DFT results

- Nb5Ge4 (space group Pnma): isotropic Eliashberg theory in PBEsol superconducting Tc within the isotropic approximation to Eliashberg theory 5.1 K
- LuMo6S8 (space group R-3): isotropic Eliashberg theory in PBEsol superconducting Tc within the isotropic approximation to Eliashberg theory 1.8 K [experiment: superconducting temperature = 2.2 K (PbMo6S8 type)]